DFT results

We ran r2SCAN+rVV10 on the etch step (*O)2SiF2 + HF(g) + MeOH(g) → (*O)SiF3 + *OH + CH3OH(g) (HF breaking the Si-O back bond, with MeOH as the proton's relay; once the site has reacted with 1 HF) on amorphous SiO2 surface bearing 4.1 OH per square nanometer (Si center, neighbors before reaction F (1.57 Å), F (1.58 Å), O (1.60 Å) and O (1.61 Å), scission of the 1.61 Å bond, 1.45 nm² cell) (remark: one patch of a glass that a learned potential made; one site of one small amorphous model; the surface is metastable, as it has a lower form) and found that its ZPE(TS) − ZPE(adsorbed reactant) is 0.02 eV, its ZPE correction to ETS (referenced to the separated reactants) is 0.14 eV, its ZPE correction to the coadsorption energy of both molecules before reaction is 0.12 eV and its ZPE(separated products) − ZPE(separated reactants) is 0.09 eV.
When the reaction GeH4(g) + Cl* → H* + GeH3Cl(g) (exchange with a surface group; the two bonds swap partners) at a surface Si atom on Cl-terminated Si(111) (in-plane supercell area 1.15 nm²) is calculated with r2SCAN+rVV10, the zero-point correction to Ea from the adsorbed state is -0.01 eV, the zero-point correction to ETS, with the separated reactants as the zero of energy is 0.01 eV, the ΔZPE_ads before reaction is 0.02 eV and the change in zero-point energy from the separated reactants to the separated products is 0.03 eV.
When the reaction H* + H* → H2(g) (recombinative desorption) at neighbouring atoms of two dimers in one row (Si-H and Ge-H) on otherwise clean Si0.5Ge0.5(001)-(2×1) strained to the Si lattice constant (−2.0%) (in-plane supercell area 2.36 nm²) is calculated with r2SCAN+rVV10 (remark: one random arrangement of the alloy), the ZPE correction to Ea is -0.10 eV and the ZPE correction to the reaction energy, with separated products as the final state is -0.15 eV.
When the reaction N-H* + SiHCl3 → N-SiCl3* + H2 (first ligand exchange) on β-Si3N4(0001) surface with 6.0 NH2/nm² and 6.0 NH/nm² (A_cell = 1.50 nm²) is calculated with r2SCAN+rVV10, the ΔE_ZPE for the forward barrier from the adsorbed state is -0.11 eV, the ΔZPE‡ relative to the separated reactants is -0.08 eV, the ZPE correction to E_ads (before reaction) is 0.03 eV and the ZPE(separated products) − ZPE(separated reactants) is -0.22 eV.